| Crystal | Case | Theory | Remark | Result |
|---|---|---|---|---|
| β-Si3N4(0001) (θ_F = 6.0 nm⁻², θ_NH = 6.0 nm⁻²) | ligand transfer F* + SiCl3(CH3) → Cl* + SiFCl2(CH3), which hands Cl to a top Si atom (originally bonded to 3 N and 1 F), 1.50 nm² cell | RPBE//r2SCAN+rVV10 | r2SCAN+rVV10 missed its lab check on barriers | reaction barrier with respect to the adsorbed reactant 2.92 eV; transition-state energy relative to the separated reactants 3.14 eV; reverse barrier from the adsorbed products 2.56 eV; overall barrier including desorption (largest rise from any state to a later one) 3.14 eV |
| Ga-site vacancy close to the SiO2/GaN(1-100) interface | 1.5 Å into the GaN from interface 2, at a site bonded to 4 N | HSE | one site in one model; this method missed its lab check | Fermi contact coupling of 14N at the atom carrying the most spin, charge state -1 17.8 MHz |
| gaseous Ni(PF3)3 | name: tris(trifluorophosphine)nickel | binary-encounter-Bethe (BEB) theory on G0W0 levels//ωB97X-D3(BJ) | not checked against measurements | total electron ionization (EI) cross-section maximum 21.9 Å²; electron energy at the peak of the ionisation cross section 114 eV |
| gas-phase abstraction Mo((CH3)3CN)2Cl2 + CH3 → Mo(CH3C(CH2)(CH3)N)((CH3)3CN)Cl2 + CH4 | - | ωB97M-V//ωB97X-D3(BJ) | this method missed its lab check on activation energies | activation enthalpy at 298 K relative to the separated reactants on the doublet surface 50.4 kJ/mol |